Simulation summary

In experiments on Mg2GeO4 (spinel, Fd-3m), the optical gap is 5.1 eV (film, spectroscopic ellipsometry). r²SCAN predicts that Mg2GeO4 (space group Imma, No. 74) has a calculated VBM–CBM gap of 3.80 eV.
r²SCAN predicts that the (311) surface of Hg27AsS26 (space group F-43m) has a specific surface energy of 0.37 J/m².
r²SCAN gives BaCs4Cl6 (space group R-3c, No. 167) a K0 of 13 GPa.
r²SCAN gives a (111)-oriented surface of SnZr3O8 (space group P1, No. 1) a specific surface energy of 1.39 J/m².